{"formula": "HfO₄Zr", "sg": "Pc", "case": "H-Al pair (Hᵢ–Al_Zr), polar orthorhombic phase, Hf and Zr in alternate (001) planes, charge +1, spin 1/2, about C1 symmetry, nucleus: O with 1 H at 0.98 Å, 1 Al at 1.93 Å, 1 Hf at 2.37 Å and 1 Zr at 2.61 Å, 2.76 Å from the atom with the most spin", "xc": "HSE06", "remark": "a lower, rearranged state exists", "isotropic ¹⁷O hyperfine coupling a [MHz]": -5.78, "axial ¹⁷O hyperfine coupling b (A∥ = a + 2b) [MHz]": -3.58, "quadrupole coupling eQVzz/h of ¹⁷O [MHz]": -4.99, "field-gradient asymmetry η": 0.89, "net spin on the atom (in its Voronoi cell) [electrons]": 0.017, "net s spin on the atom (in its PAW sphere) [electrons]": 0.001}
{"formula": "monoclinic ZrO2", "sg": "P21/c", "case": "N on O's site next to Ta on Zr's site, charge -1, spin 1/2, on the O site with 4 Zr at a mean 2.21 Å, about C1 symmetry, nucleus: O with 3 Zr at 2.15 to 2.28 Å and 1 Ta at 2.26 Å, 2.26 Å from the atom with the most spin", "xc": "HSE06", "isotropic ¹⁷O hyperfine coupling a [MHz]": 0.47, "axial ¹⁷O hyperfine coupling b (A∥ = a + 2b) [MHz]": -3.14, "quadrupole coupling eQVzz/h of ¹⁷O [MHz]": 0.82, "field-gradient asymmetry η": 0.61, "net spin on the atom (in its Voronoi cell) [electrons]": 0.029, "net p spin on the atom (in its PAW sphere) [electrons]": 0.006}